Simulation summary

Q: What does r2SCAN+rVV10 on rescaled rev-vdW-DF2 geometries give for Al in place of one Pt atom 4.0 Å below the Si-terminated PtSi(011) surface (axes b < a < c) (remark: the same calculation in rev-vdW-DF2 missed its lab check on pure metals)?
A: The substitution energy (Al taken from solid Al, Pt returned to solid Pt) is 2.01 eV.

Task: estimate the ωB97M-V//r2SCAN+rVV10 result for the reaction SiH2CH3* → SiH* + CH4(g) (elimination from an adsorbed fragment; the group's CH3 leaves with one of its own H atoms) at the two atoms of one dimer (Ge-SiH2CH3 and Ge-H) on Ge(001)-(2×1):H surface, apart from the reacting sites (slab model with a 2.56 nm² lateral cell) (remark: not checked against measurements).
Answer: reaction energy (to the separated products) 1.84 eV, reaction energy (to the adsorbed products, before desorption) 1.64 eV and desorption energy of the gaseous product 0.20 eV

Q: What does HSE06 + one-dimensional multiphonon theory give for a P-for-O substitution in α-quartz SiO2 (P3221, no. 154) (total magnetic moment 1 μB for q = +2 and 2 μB for q = +1, metastable configuration at q = +1) (remark: it has rearranged away from the named sites; the carrier changes its orbital on the way; one vibration describes it poorly; other routes probably dominate; such values missed their lab check badly, and real capture can be far faster)?
A: The direct multiphonon capture cross-section at 300 K (electron capture at charge +2) is 7.7e-21 cm², the direct multiphonon capture cross-section at 150 K (electron capture at charge +2) is 2.6e-21 cm², the direct multiphonon capture cross-section at 450 K (electron capture at charge +2) is 2.9e-20 cm², the direct multiphonon capture coefficient at 300 K (electron capture at charge +2) is 1.3e-13 cm³/s and the activation energy of the capture cross-section near 300 K (electron capture at charge +2) is 0.07 eV.

Q: What does DFT (LDA) give for tetragonal P42/nmc ZrO2 (polar-phase (101) in-plane lattice, ε∥ = +2%, this phase in its lowest-energy epitaxial orientation) (remark: not checked against measurements)?
A: The shortest edge of the pseudocubic cell is 5.034 Å, the middle edge of the pseudocubic cell is 5.117 Å and the longest edge of the pseudocubic cell is 5.146 Å.

Task: estimate the hybrid DFT (HSE06) result for He diffusing interstitially in B4 ZnO (path: the lowest for long-range travel along one line, charge 0) (remark: not checked against measurements).
Answer: lowest principal value of the saddle's elastic dipole less the ground state's orientation average (positive if it expands the crystal) -0.9 eV, middle principal value of the saddle's elastic dipole less the ground state's orientation average (positive if it expands the crystal) 3.1 eV and highest principal value of the saddle's elastic dipole less the ground state's orientation average (positive if it expands the crystal) 3.1 eV

Task: estimate the r2SCAN+rVV10 result for the CO2/α-Al2O3(0001) adsorption system, bare surface (molecular adsorption, coverage 0.73 nm⁻²).
Answer: deformation energy of the surface 1.94 eV, deformation energy of the adsorbate 2.47 eV, interaction energy of the deformed adsorbate and surface -5.97 eV, nonlocal dispersion term of the adsorption energy -0.20 eV, zero-point energy change on adsorption 0.08 eV and highest harmonic wavenumber of the adsorbate 1717 cm-1

Q: What does LAK ΔSCF on r2SCAN geometries give for a Zn atom (neighbours O at 1.95, 1.99 and 2.03 Å; H at 1.65 Å; nearest metal Ga at 2.74 Å; 1.65 Å from the defect) at an O vacancy holding one H (charge -1; as H on metal; the missing O was bonded to 2 Ga and 1 Zn; nearest metals Ga at 1.4 Å, Ga at 1.4 Å, Zn at 1.9 Å, Ga at 3.8 Å and In at 3.8 Å) in low-density a-InGaZnO4 (ρ = 5.24 g/cm³) (remark: not checked against measurements; a learned potential made the glass; metals trap two of the electrons, and in HSE06 such forms are almost never as stable as charge +1; without the cell's charged background, about 0.2 eV higher per unit of positive charge)?
A: The core-level Zn 2p binding-energy shift (relative to its element's mean in the defect-free film) is -0.01 eV.

Q: What does HSE06 on r2SCAN+rVV10 geometries give for zinc blende GaN with Ca on 12.5% of the cation sites and compensating vacancies on 4.17% of the N sites (stress-free, one quasi-random Ga42Ca6N46 cell) (remark: this method missed its lab check)?
A: The computed band gap (counting any defect levels) is 1.64 eV.

Q: What does HSE06 on r2SCAN+rVV10 geometries give for HfO2:Si (Pca2₁, Si on 6.25% of cation sites) (zero pressure, single Hf30Si2O64 SQS realization, uniform (no nucleation or domain walls) switching through the tetragonal phase) (remark: not checked against measurements; the tetragonal structure is distorted)?
A: The switching barrier is 28.5 meV per formula unit.

Task: estimate the DFT (r2SCAN) result for interstitial O in amorphous In-Ga oxide (In:Ga = 3:1) (at a site where it rests at charge 0 as a peroxide ion, with O bonded to In at 2.12 Å, In at 2.24 Å, and O bonded to In at 2.20 Å, In at 2.28 Å, Fermi level at the conduction band minimum, against ½O2) (remark: a learned potential made the glass; not checked against measurements, and a related check on crystals missed; a single hole may be bound too weakly; one site in one model).
Answer: formation energy (charge -1) 0.69 eV

Task: estimate the r2SCAN+rVV10 result for the reaction [O]* + Mo(NMe2)4 → NMe2* + [O]Mo(NMe2)3 (Mo(NMe2)4 = tetrakis(dimethylamido)molybdenum) at a full inhibitor layer of acetic acid (bound by AcOH → C2H3O* + O* + ½ H2; 3.9 per nm²) on bare Mo(110) (1.54 nm² cell) (remark: not checked against measurements).
Answer: reaction energy (from the separated reactants to the separated products) 0.70 eV

Task: estimate the DFT (r2SCAN) result for NiAl (Pm-3m) (in shear on (110) along [1-11], other stresses relaxed).
Answer: distance between the Ni-Ni neighbours that the load stretches most (at 17.5% shear strain) 3.204 Å, distance between the Ni-Ni neighbours that the load stretches most (at 21% shear strain) 3.278 Å, distance between the Ni-Ni neighbours that the load stretches most (at 24.5% shear strain) 3.349 Å, distance between the Ni-Ni neighbours that the load stretches most (at 28% shear strain) 3.418 Å, distance between the Ni-Ni neighbours that the load stretches most (at 28.9% shear strain) 3.434 Å and distance between the Ni-Ni neighbours that the load stretches most (at 29.8% shear strain) 3.451 Å

Q: What does one-shot HSE06 on r2SCAN+rVV10 orbitals and geometries give for an unsupported 6-cation-layer Hf0.5Zr0.5O2 (001) slab cleaved from the tetragonal P42/nmc phase (top and bottom each with 2 extra O as peroxide per 26 Å² cell, alternating atomic layers of Hf and Zr, (hkl) in the 3.6 × 3.6 × 5.2 Å setting) (remark: not checked against measurements; the k-mesh can miss a band edge)?
A: The ionisation energy (mean of both faces) is 8.82 eV, the electron affinity (mean of both faces) is 3.94 eV and the computed band gap (counting any surface states) is 4.88 eV.

Q: What does transition-state theory on optB88-vdW//r2SCAN+rVV10 (no better than guessing on published processes) give for the initial uptake of bis(ethylcyclopentadienyl)ruthenium after the inhibitor C6H6 (100 Pa; a layer with a one-molecule gap in each cell wherever it stays) on pristine Ru(0001) compared with an amorphous Si3N4 surface carrying 4.3 NH2 and 4.3 NH groups per nm² (partial pressure of the precursor: 10 Pa) (remark: r2SCAN+rVV10 missed its lab check on sticking probabilities; first steps on ideal surfaces, not a film's selectivity; one patch of a glass that a learned potential made; the slab has a lower form; this approach missed its lab check on selectivity; uptake on Ru(0001) is rough; uptake on Si3N4 is rough)?
A: The log10 of the uptake rate on Ru(0001) over that on Si3N4 (150 °C) is 17.3.

Task: estimate the r2SCAN+rVV10//rev-vdW-DF2 result for the reaction HMe-amd* → Me-amd* + H* on Al-terminated θ-CuAl2(001) (HMe-amd: N,N'-dimethylacetamidine, Me-amd: N,N'-dimethylacetamidinate) (remark: not checked against measurements).
Answer: reaction energy (each species adsorbed separately) 0.00 eV

Q: What does rev-vdW-DF2 give for solid Hf(C11H19O2)4 (C11H19O2 has SMILES CC(C)C(=O)C=C([O-])CC(C)(C)C) (molecular crystal, sp. gr. C2/c, Z(primitive) = 2)?
A: The density is 1.338 g/cm³, the lattice constant along the unique axis is 17.237 Å and the lowest optical phonon wavenumber at Γ is 22 cm-1.